Calculated properties

formula & case & theory & length of the new O-Hf bond in the product [Å] \\
\hline
HfF4(100) with one added HfF4 unit & ligand transfer F* + Hacac → acac* + HF, which hands acac to the added Hf atom (originally bonded to 6 F), 1.52 nm² cell & r2SCAN+rVV10 & 2.06 \\